Computed values

formula & symmetry & system & method & remark & result \\
\hline
3C-SiC & F-43m & boron atom occupying a carbon lattice site, 3C polytype, charge 0, spin 1/2, about C1 symmetry, nucleus: Si with 3 C at 1.89 to 1.90 Å and 1 B at 1.92 Å, 1.92 Å from the atom with the most spin & PBEsol on HSE06 geometries & the isotropic part lacks core polarization & isotropic part of the ²⁹Si hyperfine tensor 13.4 MHz; anisotropic ²⁹Si hyperfine constant b (A∥ = a + 2b) 0.10 MHz \\
InGaZnO$_{4}$ (amorphous, low density, 4.75 g/cm³) & - & O atom (bonded to 1 Ga and 2 Zn at 1.80 to 2.10 Å), defect-free, quenched sample 2 & DFT-r2SCAN & such values missed their lab check; a learned potential made the glass & ¹⁷O quadrupole coupling C_Q (eQV_zz/h) 4.53 MHz; asymmetry parameter η of the electric field gradient tensor 0.71 \\
(100) Mo$_{3}$Al surface & Pm-3n & outer planes as cut: AlMo2/Mo/AlMo2/Mo at depths of 0.0/1.2/2.5/3.7 Å & RPBE//rev-vdW-DF2 & not checked against measurements & E$_{vac}$ − E$_{F}$ 4.47 eV \\
the reaction H2* → 2 H* on Rh(111) precovered with 2.0 CH2CHCH2 per nm² & - & 1.01 nm² cell & optB88-vdW//rev-vdW-DF2 & the same calculation in rev-vdW-DF2 missed its lab check on clean surfaces' barriers & reverse activation barrier from the separately adsorbed products 0.60 eV; E$_{TS}$ − E(gas-phase reactant) -0.30 eV; E$_{TS}$(covered) − E$_{TS}$(clean), both relative to the gas phase 0.05 eV \\
anatase-type TiO$_{2}$ doped with 1 Ti-site Y and 1 O-site Cl per 16 formula units & - & lowest arrangement found, stress-free, space group Pm, the ideal anatase cell's axes a ≤ b & DFT (LDA) & not checked against measurements; its symmetry isn't settled; one mode may be slightly unstable & length of lattice vector a 3.769 angstrom; unit cell parameter b 3.797 angstrom; length of lattice vector c 9.648 angstrom; formula unit volume V$_{fu}$ 34.52 Å³; largest cell-angle deviation Δθ$_{max}$ from 90° 0.5 deg \\
clean (110) surface of NiAl & - & Br atom (bonded to 2 Ni and Al of the surface) of reacted SiBr4 (split into Br3Si (on Al and Ni) and Br (on Al and Ni)), coverage 1.08 per nm² & RPBE ΔSCF on r2SCAN+rVV10 geometries & its lab check passed, but had no case like this; other products may be lower & Br 3d5/2 BE (vs. E$_{F}$, one-point calibration to experiment) 69.34 eV \\
MoF$_{6}$ on fluorinated monoclinic HfO$_{2}$(001) with F_br at 7.6 nm⁻² & - & coverage 0.95 per nm², reacted: split into MoF5 (on Hf and O) and F (on Hf), 1 Mo-F bond opened & HSE06-D3//r2SCAN+rVV10 & not checked against measurements; one of several forms of this termination; the surface is metastable, as it has a lower form; other products may be lower & reactive adsorption energy relative to the gas-phase molecule (negative = exothermic) -1.77 eV \\
a-SiO$_{2}$ slab with 4.1 surface OH per nm² & - & reaction O-H* + MoO2Br2 → O-MoO2Br* + HBr, 1.45 nm² cell, gas at 10 Pa & transition-state theory on HSE06-D3(BJ)//r2SCAN+rVV10 & r2SCAN+rVV10 missed its lab check on sticking probabilities; one patch of a glass that a learned potential made; the slab has a lower form & Arrhenius activation energy of the reaction from the adsorbed state at 250 °C 0.97 eV; log10 of the first-order rate constant for reaction of the adsorbed species, in s⁻¹, at 250 °C 3.3; log k$_{b}$ (base 10, backward reaction, s⁻¹) at 250 °C 9.6; log10 of the reactive sticking probability at 250 °C -4.6 \\
α-Al2O3 & R-3c & Ru on Al's site, in its lowest form at each charge & DD-r2SCAN & the supercell may bias an open shell's anisotropy; not checked against measurements & biaxial strain coefficient of the formation energy ((001) plane, tensile strain positive) in charge state +1, Fermi energy at the valence-band maximum -75 meV/%; rate of change of the formation energy with uniaxial-stress tensile strain along [100], q = +1, Fermi energy at the valence band edge, lowest value over orientations -37 meV/%; strain coefficient of the formation energy (tension positive) for uniaxial loading along [100] with free lateral relaxation, most positive over orientations, charge +1, Fermi level at E$_{V}$ -10 meV/% \\
amorphous In-Zn-O with In:Zn = 1:1 & - & Zn atom (bonded to 4 O; 3.04 Å from the defect) at interstitial H (charge -1; as a hydroxyl; nearest metals Zn at 2.0 Å, In at 2.4 Å, In at 2.7 Å, In at 2.7 Å and In at 3.0 Å) & DFT-r2SCAN & such values missed their lab check; a learned potential made the glass; metals trap two of the electrons, and in HSE06 such forms are almost never as stable as charge +1 & ⁶⁷Zn C_Q 35.3 MHz; asymmetry parameter η of the electric field gradient tensor 0.75 \\
amorphous In-Ga-Zn oxide (In:Ga:Zn = 1:3:2) & - & Ga atom (bonded to 5 O; 3.97 Å from the defect) at an O vacancy (charge +2; the missing O was bonded to 2 In and 1 Zn; nearest metals In at 2.2 Å, In at 2.5 Å, Zn at 2.7 Å, Ga at 3.4 Å and Ga at 3.5 Å) & DFT-r2SCAN & such values missed their lab check; a learned potential made the glass; includes a lasting rearrangement of the glass & C_Q(⁷¹Ga) -11.9 MHz; asymmetry parameter η of the electric field gradient tensor 0.56 \\
gas-phase dissociative electron attachment e⁻ + V(OMe)3 → V(OMe)2⁻ + OCH3 & - & - & PBE0-D3(BJ)//ωB97X-D3(BJ) & not checked against measurements & 0 K thermochemical limit for the reaction 3.07 eV \\
antiparallel bilayer of ZrSe2 on GaSe sliding from AbbA BaC to AbbA CbA stacking & - & sites lettered from the bottom, anions in capitals, strained to a common lattice & HSE06-D3(BJ) on r2SCAN+rVV10 geometries & not checked against measurements & change in the electrostatic potential offset (upper vacuum plateau minus lower) -39.3 mV; 2D ferroelectric polarization (half the magnitude of the out-of-plane dipole change per area on switching) 0.174 pC/m \\
clean Ru(0001) & - & HfCl4 adsorbed on a full inhibitor layer of benzotriazole (bound by benzotriazole → C6H5N3*; 1.9 per nm²), 1.57 nm² cell & rev-vdW-DF2//r2SCAN+rVV10 & not checked against measurements & adsorption energy of the intact molecule, negative when bound -2.22 eV \\
wurtzite AlN in which Be replaces 6.25% of the cations and 2.08% of the N sites are left vacant for charge compensation & - & stress-free, one quasi-random Al45Be3N47 cell, single domain & DFT-HSE06 & the same calculation in r2SCAN+rVV10 missed its lab check & piezoelectric coefficient d$_{33}$ 5.7 pm/V; piezoelectric coefficient d$_{31}$ -2.2 pm/V; piezoelectric coefficient d$_{15}$ -2.4 pm/V; piezoelectric strain coefficient d33,f of a laterally clamped film, along c 4.34 pm/V \\
AlN & - & missing aluminum atom complexed with an interstitial hydrogen atom, in its lowest form at each charge & DFT-r2SCAN & the spin is unsure; not checked against measurements & (−1/0) defect level above the top of the valence band 1.40 eV; dε(0/-1)/dP, referenced to the VBM -2 meV/GPa; pressure coefficient of E$_{C}$ − ε(0/-1) 44 meV/GPa \\
a-Al$_{3}$Lu & - & melt-quenched & DFT-PBEsol & a learned potential made the glass & volumetric mass density 5.51 g/cm³; volume change from the Pm-3m crystal with as many atoms (uncertain by 0.5 points or more) 6.6 % \\
the aqueous cleavage of the Si-N bond of Si(NH2)3-NH2 (a cluster model of silicon nitride) by water (helped by acetic acid) & - & 3 further explicit waters, etchant at 1 mol/L, associative path & PBE0-D3(BJ)/SMD//B3LYP-D4 & this method missed its lab check & free energy of the pre-reaction complex with respect to the isolated reactants at 25 °C -12.0 kJ mol⁻¹; free energy of the Si–O bond-forming transition state TS1 relative to the isolated reactants at 25 °C 18.5 kJ mol⁻¹; G(first intermediate, adduct) − G(separated reactants) at 25 °C -12.6 kJ mol⁻¹; second-intermediate free energy referenced to the free reactants (adduct, 25 °C) -16.7 kJ mol⁻¹; relative free energy ΔG of the adduct INT3 at 25 °C with the separated reactants as reference -23.6 kJ mol⁻¹; TS3 free energy referenced to the free reactants (H transfer, 25 °C) -17.0 kJ mol⁻¹ \\
p(2×2)-reconstructed Si(100) (initially bare, buckled dimers) after an uptake of 10.2 Cl atoms nm⁻² & - & one impact of a neutral 25 eV Ar atom, incident along the normal, aimed at a point 0.1 Å from the highest atom, which is Cl, on a line that passes 0.10 Å from Cl 1.0 Å above the top and 1.68 Å from Si at the top, slab at 0 K, depths below the host's highest atom, negative above it & r2SCAN molecular dynamics & one trajectory, not a mean & instantaneous slab kinetic energy (t = 1.2 fs) 0.00 eV; instantaneous slab kinetic energy (t = 7.1 fs) 0.00 eV; instantaneous slab kinetic energy (t = 13.1 fs) 0.02 eV; instantaneous slab kinetic energy (t = 19.5 fs) 0.97 eV; instantaneous slab kinetic energy (t = 24.4 fs) 6.37 eV; instantaneous slab kinetic energy (t = 46.1 fs) 18.76 eV \\
a-Al$_{2}$O$_{3}$/a-InGaZn$_{4}$O$_{7}$ stack & - & added Al atom (bonded to 5 O at 1.78 to 2.03 Å; 2.3 Å into the amorphous InGaZn4O7 from the interface) at Al on Zn's site with added H (charge +2; 2.2 Å into the amorphous InGaZn4O7 from the interface) in a stack & DFT-HSE06 & one small model of the interface; includes a wider rearrangement of the stack & IAO atomic charge of aluminum in the electronic ground state 1.15 e \\
initially bare CoSi2(111), ending in a Si-Co-Si trilayer, after adsorbing 0.9 F per nm² & - & 1.10 nm² cell & r2SCAN+rVV10 & from a provisional projection & avg. ICOHP (Si–Co back bonds, intact), before modification, surface Si binding 1 added F -2.43 eV; final-state average ICOHP of the unbroken back bonds to Co of surface Si atoms having 1 added F neighbours -2.19 eV \\
GaN & - & magnesium atom occupying a gallium lattice site complexed with a missing nitrogen atom, charge +1, spin 1/2, about Cs symmetry, nucleus: Ga with 4 N at 1.93 to 2.00 Å, 6.25 Å from the atom with the most spin & r2SCAN on HSE06 geometries & this charge is never the stable one; rough, as it's sensitive to the k-mesh; the isotropic part lacks core polarization; in a test radical the isotropic part was over 25% off the all-electron value & A$_{iso}$(⁶⁹Ga) 28.0 MHz; anisotropic part (A∥ − a$_{iso}$)/2 of the ⁶⁹Ga hyperfine interaction 1.52 MHz \\
gas-phase reaction Cu(hfac)2(PMe3) → Cu(hfac)2 + PMe3 & - & hfac: hexafluoroacetylacetonato & PBE0-D3(BJ) & this method missed its lab check & DH_298 (bond dissociation enthalpy) 88.8 kJ mol⁻¹; entropy of reaction at 298 K and 1 bar 146 J/(mol K) \\
clean Mo(110) & - & reaction Mo(PhEt)2 → C16H19Mo* + H* (by C-H scission; Mo(PhEt)2 = bis(ethylbenzene)molybdenum) at a full inhibitor layer of aniline (bound by aniline → C6H6N* + ½ H2; 2.6 per nm²), 1.54 nm² cell, gas at 10 Pa & transition-state theory on r2SCAN+rVV10 & not checked against measurements; a spectator ligand has slipped on or left its metal; an unconfirmed saddle; the inhibitors move aside, over an unknown barrier; with estimated vibrations & Arrhenius activation energy of the reaction from the adsorbed state at 250 °C 2.46 eV; log10 of the frequency factor for reaction of the adsorbed molecule in s⁻¹ at 250 °C 12.5; log10 of the first-order rate constant for reaction of the adsorbed species, in s⁻¹, at 250 °C -11.2 \\